When B_O in rhombohedral lanthanum aluminium oxide (R3̄c) is calculated with r2SCAN with HSE06 band edges, the E_ZPL (electron capture, initial charge +4) is 2.80 eV and the E_rel (e⁻ capture at q = +4) is 2.21 eV.
When the gas-phase oxidative addition WCp2 + CH3OH → WH(CH3O)Cp2 is calculated with transition-state theory with Eckart tunneling on PBE0-D3(BJ)//ωB97X-D3(BJ) (remark: the same calculation in ωB97M-V missed its lab check on rates; needs a change of spin, so may be far slower; another path, which needs no crossing of spins, may set the rate; may be far slower at low pressure; strong spin-orbit coupling is left out), the log10 of the high-pressure-limit rate constant (cm³ molecule⁻¹ s⁻¹) for the singlet pathway at 100 °C is -17.6, the log10 of the high-pressure-limit rate constant (cm³ molecule⁻¹ s⁻¹) for the singlet pathway at 200 °C is -17.1, the log10 of the high-pressure-limit rate constant (cm³ molecule⁻¹ s⁻¹) for the singlet pathway at 300 °C is -16.6 and the log10 of the high-pressure-limit rate constant (cm³ molecule⁻¹ s⁻¹) for the singlet pathway at 400 °C is -16.3.
When DB_In (back bonds to 2 P + 1 O) near the Al₂O₃/InP interface on the In-terminated (001) face of InP (0.4 Å into the InP from interface 2, the lower cation-terminated (001) face of InP against Al2O3, total charge +1, reaction: In-H + H in a bond of the channel → bare In + H2) is calculated with HSE06 (remark: one path at one site in one model; the bonds that change differ from those named; not checked against measurements), the saddle-point energy referenced to the lone neutral dangling bond, a free H₂ molecule and a hole at the InP VBM is -0.02 eV.
We ran ωB97X-D3(BJ) on the saddle point for the gas-phase MoOCl₄ + HBr → Mo(OH)BrCl₄ addition (on the singlet potential energy surface) and found that its unsigned imaginary frequency ν_i is 1325 cm-1 and its Hirshfeld group charge Q of the atoms originating from the first reactant is 0.02 e.
When B on Zn's site in sphalerite ZnTe (charge +1, no free-carrier scattering, 1e20 defects/cm³) is calculated with r2SCAN + T-matrix and Boltzmann transport (remark: this method missed its lab check on dopants that give free carriers; the defect's scattering is probably a little low), the mean phonon-defect scattering rate at 0.5 THz (force-constant perturbation only) is 0.040 ns⁻¹, the mean phonon-defect scattering rate at 1 THz (force-constant perturbation only) is 1.5 ns⁻¹, the mean phonon-defect scattering rate at 1.5 THz (force-constant perturbation only) is 20 ns⁻¹ and the mean phonon-defect scattering rate at 2 THz (force-constant perturbation only) is 56 ns⁻¹.
We ran r2SCAN+rVV10 on the reaction O(surface) + F2(g) → 2 F(surface) + 1/2 O2(g) on tetragonal SrTiO₃(001) with a TiO₂ top layer, originally bare, after O-to-F substitution of 2.5 O per nm² at 2 F per replaced O (lateral cell area of 1.21 nm²) (remark: not checked against measurements) and found that its integral reaction energy at this coverage, averaged from zero coverage is -5.69 eV.
We ran harmonic transition-state theory on r2SCAN+rVV10//rev-vdW-DF2 on the reaction HCOOH* → HCO* + OH* on Mo(321) precovered with 5.4 I per nm² (1.11 nm² cell) (remark: the same calculation in rev-vdW-DF2 missed its lab check on clean surfaces' barriers; the layer rearranges into a higher form than its reference, and a lower one may exist; any barrier to entering the layer is left out) and found that its log10 of the unblocked reaction probability per gas-surface encounter at 300 °C (no blocking by the layer) is -1.1.
We ran PBEsol ΔSCF on r2SCAN+rVV10 geometries on a C atom (bonded to O and 2 C) of intact adsorbed hexafluoroacetylacetone (enol) on bare, unpassivated (101̄0) AlN (surface coverage 1.08 nm⁻²) (remark: its lab check passed, but had no case like this; at best metastable, as a reacted form is lower; less sure, as electrons probably drifted into a level that the hole pulls down) and found that its C 1s binding energy (referenced to the vacuum level of the adsorbate-free surface, calibrated to one measured line) is 291.78 eV.